DFT results

HSE06 (partly with r2SCAN force constants) + T-matrix and Boltzmann transport predicts that H at the O position in baddeleyite (zirconium dioxide) (threefold-coordinated O site, +1 charge state, free-carrier scattering neglected, defect concentration 1×10²⁰ cm⁻³) (remark: the same calculation in r2SCAN missed its lab check on dopants that give free carriers; the defect's scattering is probably a little low; the host's anharmonic force constants fit less well than usual) has a mean phonon scattering rate at 1.5 THz due solely to defect-induced IFC changes of 0.57 ns⁻¹, a mean phonon scattering rate at 2 THz due solely to defect-induced IFC changes of 1.9 ns⁻¹, a mean phonon scattering rate at 3 THz due solely to defect-induced IFC changes of 14 ns⁻¹, a mean phonon scattering rate at 4 THz due solely to defect-induced IFC changes of 40 ns⁻¹ and a mean phonon scattering rate at 6 THz due solely to defect-induced IFC changes of 68 ns⁻¹.

PBEsol (partly with r2SCAN force constants) + T-matrix and Boltzmann transport gives a F interstitial in monoclinic hafnia [P2$_1$/c, #14] (1×10²⁰ cm⁻³ of defects in the -1 charge state, neglecting phonon-carrier scattering) (remark: the same calculation in r2SCAN missed its lab check on dopants that give free carriers; the defect's scattering is probably a little low; the host's anharmonic force constants fit less well than usual) a mean phonon scattering rate at 1.5 THz due solely to defect-induced IFC changes of 9.3 ns⁻¹, a mean phonon scattering rate at 2 THz due solely to defect-induced IFC changes of 43 ns⁻¹, a mean phonon scattering rate at 3 THz due solely to defect-induced IFC changes of 44 ns⁻¹, a mean phonon scattering rate at 4 THz due solely to defect-induced IFC changes of 48 ns⁻¹, a mean phonon scattering rate at 6 THz due solely to defect-induced IFC changes of 86 ns⁻¹ and a mean phonon scattering rate at 8 THz due solely to defect-induced IFC changes of 110 ns⁻¹.

r2SCAN + T-matrix and Boltzmann transport gives Cd on In's site in bixbyite In2O3 [Ia-3] (C2-symmetric In site, charge -1, no free-carrier scattering, 1e20 defects/cm³) (remark: this method missed its lab check on dopants that give free carriers; the defect's scattering is probably a little low) a mean phonon scattering rate at 0.5 THz due solely to defect-induced IFC changes of 0.0043 ns⁻¹, a mean phonon scattering rate at 1 THz due solely to defect-induced IFC changes of 0.074 ns⁻¹, a mean phonon scattering rate at 1.5 THz due solely to defect-induced IFC changes of 0.47 ns⁻¹, a mean phonon scattering rate at 2 THz due solely to defect-induced IFC changes of 2.4 ns⁻¹, a mean phonon scattering rate at 3 THz due solely to defect-induced IFC changes of 22 ns⁻¹ and a mean phonon scattering rate at 4 THz due solely to defect-induced IFC changes of 23 ns⁻¹.

PBEsol (partly with r2SCAN force constants) + T-matrix and Boltzmann transport predicts that Mn on Al's site in AlSb [F-43m] (charge -1, 5 unpaired electrons, no free-carrier scattering, 1e20 defects/cm³) (remark: the same calculation in r2SCAN missed its lab check on dopants that give free carriers; the defect's scattering is probably a little low; leaves out scattering by the defect's spin or reorientation) has a mean phonon scattering rate at 0.5 THz due solely to defect-induced IFC changes of 0.067 ns⁻¹, a mean phonon scattering rate at 1 THz due solely to defect-induced IFC changes of 1.9 ns⁻¹, a mean phonon scattering rate at 1.5 THz due solely to defect-induced IFC changes of 44 ns⁻¹, a mean phonon scattering rate at 2 THz due solely to defect-induced IFC changes of 42 ns⁻¹ and a mean phonon scattering rate at 3 THz due solely to defect-induced IFC changes of 11 ns⁻¹.

r2SCAN + T-matrix and Boltzmann transport gives Sr at the In position in indium(III) phosphide (InP) (1×10²⁰ cm⁻³ of defects in the -1 charge state, neglecting phonon-carrier scattering) (remark: this method missed its lab check on dopants that give free carriers; the defect's scattering is probably a little low) a mean phonon scattering rate at 0.5 THz due solely to defect-induced IFC changes of 0.31 ns⁻¹, a mean phonon scattering rate at 1 THz due solely to defect-induced IFC changes of 34 ns⁻¹, a mean phonon scattering rate at 1.5 THz due solely to defect-induced IFC changes of 71 ns⁻¹, a mean phonon scattering rate at 2 THz due solely to defect-induced IFC changes of 63 ns⁻¹ and a mean phonon scattering rate at 3 THz due solely to defect-induced IFC changes of 37 ns⁻¹.

HSE06 (partly with r2SCAN force constants) + T-matrix and Boltzmann transport predicts that Ge at the Zn position in zinc(II) selenide (ZnSe) (charge q = 0, n$_{def}$ = 1×10²⁰ cm⁻³) (remark: the same calculation in r2SCAN missed its lab check; from a small supercell, whose images affect the defect strongly) has a mean phonon scattering rate at 0.5 THz due solely to defect-induced IFC changes of 0.83 ns⁻¹, a mean phonon scattering rate at 1 THz due solely to defect-induced IFC changes of 73 ns⁻¹, a mean phonon scattering rate at 1.5 THz due solely to defect-induced IFC changes of 83 ns⁻¹, a mean phonon scattering rate at 2 THz due solely to defect-induced IFC changes of 47 ns⁻¹ and a mean phonon scattering rate at 3 THz due solely to defect-induced IFC changes of 26 ns⁻¹.

r2SCAN + T-matrix and Boltzmann transport gives Ag at the Zn position in indium gallium zinc oxide (ZnInGaO$_4$) [R3m, #160] (ordered model, q = +1, n$_{def}$ = 1×10²⁰ cm⁻³, without phonon-carrier scattering) (remark: this method missed its lab check on dopants that give free carriers; the defect's scattering is probably a little low; the real, disordered material conducts heat much less well) a mean phonon scattering rate at 0.5 THz due solely to defect-induced IFC changes of 0.044 ns⁻¹, a mean phonon scattering rate at 1 THz due solely to defect-induced IFC changes of 0.77 ns⁻¹, a mean phonon scattering rate at 1.5 THz due solely to defect-induced IFC changes of 5.5 ns⁻¹, a mean phonon scattering rate at 2 THz due solely to defect-induced IFC changes of 38 ns⁻¹, a mean phonon scattering rate at 3 THz due solely to defect-induced IFC changes of 69 ns⁻¹ and a mean phonon scattering rate at 4 THz due solely to defect-induced IFC changes of 48 ns⁻¹.

r2SCAN + T-matrix and Boltzmann transport predicts that Pd at the Ga position in gallium(III) nitride (GaN) (charge q = 0, 2S = 3, n$_{def}$ = 1×10²⁰ cm⁻³) (remark: this method missed its lab check; leaves out scattering by the defect's spin or reorientation) has a mean phonon scattering rate at 1 THz due solely to defect-induced IFC changes of 0.037 ns⁻¹, a mean phonon scattering rate at 1.5 THz due solely to defect-induced IFC changes of 0.22 ns⁻¹, a mean phonon scattering rate at 2 THz due solely to defect-induced IFC changes of 0.86 ns⁻¹, a mean phonon scattering rate at 3 THz due solely to defect-induced IFC changes of 13 ns⁻¹, a mean phonon scattering rate at 4 THz due solely to defect-induced IFC changes of 89 ns⁻¹ and a mean phonon scattering rate at 6 THz due solely to defect-induced IFC changes of 42 ns⁻¹.

HSE06 (partly with r2SCAN force constants) + T-matrix and Boltzmann transport predicts that Hf at the Al position in alpha-aluminum oxide (1×10²⁰ cm⁻³ of defects in the -1 charge state, neglecting phonon-carrier scattering) (remark: the same calculation in r2SCAN missed its lab check on dopants that give free carriers; the defect's scattering is probably a little low) has a mean phonon scattering rate at 2 THz due solely to defect-induced IFC changes of 1.7 ns⁻¹, a mean phonon scattering rate at 3 THz due solely to defect-induced IFC changes of 10 ns⁻¹, a mean phonon scattering rate at 4 THz due solely to defect-induced IFC changes of 40 ns⁻¹, a mean phonon scattering rate at 6 THz due solely to defect-induced IFC changes of 250 ns⁻¹, a mean phonon scattering rate at 8 THz due solely to defect-induced IFC changes of 170 ns⁻¹ and a mean phonon scattering rate at 12 THz due solely to defect-induced IFC changes of 200 ns⁻¹.

PBEsol (partly with r2SCAN force constants) + T-matrix and Boltzmann transport gives interstitial O in wurtzite InN [P63mc] (charge +1, 1 unpaired electron, no free-carrier scattering, 1e20 defects/cm³) (remark: the same calculation in r2SCAN missed its lab check on dopants that give free carriers; the defect's scattering is probably a little low; leaves out scattering by the defect's spin or reorientation; from a small supercell, whose images affect the defect strongly; the host's gap nearly or wholly closes in this functional; rough, as an atom is too loosely held to be harmonic) a mean phonon scattering rate at 0.5 THz due solely to defect-induced IFC changes of 0.029 ns⁻¹, a mean phonon scattering rate at 1 THz due solely to defect-induced IFC changes of 0.71 ns⁻¹, a mean phonon scattering rate at 1.5 THz due solely to defect-induced IFC changes of 9.2 ns⁻¹, a mean phonon scattering rate at 2 THz due solely to defect-induced IFC changes of 68 ns⁻¹, a mean phonon scattering rate at 3 THz due solely to defect-induced IFC changes of 53 ns⁻¹ and a mean phonon scattering rate at 4 THz due solely to defect-induced IFC changes of 36 ns⁻¹.

r2SCAN + T-matrix and Boltzmann transport predicts that Br on C's site in 3C-SiC [F-43m] (charge +1, no free-carrier scattering, 1e20 defects/cm³) (remark: this method missed its lab check on dopants that give free carriers; the defect's scattering is probably a little low) has a mean phonon scattering rate at 2 THz due solely to defect-induced IFC changes of 0.16 ns⁻¹, a mean phonon scattering rate at 3 THz due solely to defect-induced IFC changes of 1.1 ns⁻¹, a mean phonon scattering rate at 4 THz due solely to defect-induced IFC changes of 7.0 ns⁻¹, a mean phonon scattering rate at 6 THz due solely to defect-induced IFC changes of 290 ns⁻¹, a mean phonon scattering rate at 8 THz due solely to defect-induced IFC changes of 90 ns⁻¹ and a mean phonon scattering rate at 12 THz due solely to defect-induced IFC changes of 110 ns⁻¹.

PBEsol (partly with r2SCAN force constants) + T-matrix and Boltzmann transport gives Ti at the Mg position in magnesia (MgO) (1 × 10²⁰ cm⁻³ defects in the +1 charge state, 1 unpaired electron each, excluding scattering by free carriers) (remark: the same calculation in r2SCAN missed its lab check on dopants that give free carriers; the defect's scattering is probably a little low; leaves out scattering by the defect's spin or reorientation; sensitive to a small gap between the defect's levels) a mean phonon scattering rate at 2 THz due solely to defect-induced IFC changes of 0.082 ns⁻¹, a mean phonon scattering rate at 3 THz due solely to defect-induced IFC changes of 0.37 ns⁻¹, a mean phonon scattering rate at 4 THz due solely to defect-induced IFC changes of 1.0 ns⁻¹, a mean phonon scattering rate at 6 THz due solely to defect-induced IFC changes of 5.0 ns⁻¹, a mean phonon scattering rate at 8 THz due solely to defect-induced IFC changes of 29 ns⁻¹ and a mean phonon scattering rate at 12 THz due solely to defect-induced IFC changes of 110 ns⁻¹.

r2SCAN + T-matrix and Boltzmann transport predicts that a Cu interstitial in carbon (C) [Fd-3m, #227] (neutral charge state, 1 unpaired electron, defect concentration 1 × 10²⁰ cm⁻³) (remark: this method missed its lab check; leaves out scattering by the defect's spin or reorientation; rough, as its electronic state depends on the k-points; rough, as an atom is too loosely held to be harmonic; the force constants are rough) has a mean phonon scattering rate at 4 THz due solely to defect-induced IFC changes of 35 ns⁻¹, a mean phonon scattering rate at 6 THz due solely to defect-induced IFC changes of 13 ns⁻¹, a mean phonon scattering rate at 8 THz due solely to defect-induced IFC changes of 83 ns⁻¹, a mean phonon scattering rate at 12 THz due solely to defect-induced IFC changes of 230 ns⁻¹, a mean phonon scattering rate at 16 THz due solely to defect-induced IFC changes of 170 ns⁻¹ and a mean phonon scattering rate at 24 THz due solely to defect-induced IFC changes of 170 ns⁻¹.

HSE06 (partly with r2SCAN force constants) + T-matrix and Boltzmann transport gives W at the Ga position in alpha-gallium(III) oxide [R-3c, #167] (1×10²⁰ cm⁻³ of defects in the +3 charge state, neglecting phonon-carrier scattering) (remark: the same calculation in r2SCAN missed its lab check on dopants that give free carriers; the defect's scattering is probably a little low) a mean phonon scattering rate at 1.5 THz due solely to defect-induced IFC changes of 4.5 ns⁻¹, a mean phonon scattering rate at 2 THz due solely to defect-induced IFC changes of 19 ns⁻¹, a mean phonon scattering rate at 3 THz due solely to defect-induced IFC changes of 140 ns⁻¹, a mean phonon scattering rate at 4 THz due solely to defect-induced IFC changes of 120 ns⁻¹, a mean phonon scattering rate at 6 THz due solely to defect-induced IFC changes of 120 ns⁻¹ and a mean phonon scattering rate at 8 THz due solely to defect-induced IFC changes of 150 ns⁻¹.

r2SCAN + T-matrix and Boltzmann transport gives B at the Zn position in zinc telluride (ZnTe) (1×10²⁰ cm⁻³ of defects in the +1 charge state, neglecting phonon-carrier scattering) (remark: this method missed its lab check on dopants that give free carriers; the defect's scattering is probably a little low) a mean phonon scattering rate at 0.5 THz due solely to defect-induced IFC changes of 0.040 ns⁻¹, a mean phonon scattering rate at 1 THz due solely to defect-induced IFC changes of 1.5 ns⁻¹, a mean phonon scattering rate at 1.5 THz due solely to defect-induced IFC changes of 20 ns⁻¹ and a mean phonon scattering rate at 2 THz due solely to defect-induced IFC changes of 56 ns⁻¹.

r2SCAN + T-matrix and Boltzmann transport predicts that N at the O position in zinc(II) oxide (ZnO) (neutral charge state, 1 unpaired electron, defect concentration 1 × 10²⁰ cm⁻³) (remark: this method missed its lab check; leaves out scattering by the defect's spin or reorientation; the change in the bonds probably reaches beyond the atoms calculated) has a mean phonon scattering rate at 1.5 THz due solely to defect-induced IFC changes of 2.2 ns⁻¹, a mean phonon scattering rate at 2 THz due solely to defect-induced IFC changes of 6.0 ns⁻¹, a mean phonon scattering rate at 3 THz due solely to defect-induced IFC changes of 16 ns⁻¹ and a mean phonon scattering rate at 4 THz due solely to defect-induced IFC changes of 13 ns⁻¹.